At the r2SCAN+U level, K<sub>2</sub>Ti<sub>8</sub>O<sub>17</sub>(1 0 0) [C2/m, #12] shows an ionization potential of 6.58 eV.